DFT results

- K2ClBr (#12), strained +6.75% in shear between [100] and [010]: GGA-PBEsol mean distance to the nearest neighbour 3.083 Å, shortest distance from K to its first shell of neighbours 3.043 Å, longest distance from K to its first shell of neighbours 3.353 Å
- CaS (calcium sulfide) (#225), fixed CaSe cell: GGA-PBEsol mean distance to the nearest neighbour 2.938 Å, mean distance from the S site to its 6 nearest neighbours 2.938 Å
- CdZnCl4 (cadmium zinc chloride) (#12), biaxially strained by +2.4% in the (100) plane, cell otherwise fixed: PBE+D3(BJ) mean distance to the nearest neighbour 2.531 Å, shortest distance from Cd to its first shell of neighbours 2.655 Å, longest distance from Cd to its first shell of neighbours 2.669 Å
- CdMnSe2 (R-3m), +2.4% biaxial strain in the (0001) plane, other dimensions held: GGA-PBEsol mean distance to the nearest neighbour 2.754 Å, shortest distance from Cd to its first shell of neighbours 2.858 Å, longest distance from Cd to its first shell of neighbours 2.858 Å
- t-ZrO2, strained +3% in shear between [001] and [100]: GGA-PBE mean distance to the nearest neighbour 2.073 Å, shortest distance from Zr to its first shell of neighbours 2.070 Å, longest distance from Zr to its first shell of neighbours 2.087 Å
- InBiOF5 (C2/m), on the lattice of InSbOF5: GGA-PBEsol mean distance to the nearest neighbour 2.143 Å, mean distance from the Bi site to its 6 nearest neighbours 2.189 Å
- GeSiO4 (#4), (001) in-plane biaxial strain of +0.75%: GGA-PBEsol (remark: doubtful) mean distance to the nearest neighbour 1.678 Å, shortest distance from Ge to its first shell of neighbours 1.759 Å, longest distance from Ge to its first shell of neighbours 1.772 Å
- NiTe2 (nickel telluride) (#164), fixed PtTe2 cell: rev-vdW-DF2 mean distance to the nearest neighbour 2.667 Å, mean distance from the Ni site to its 6 nearest neighbours 2.667 Å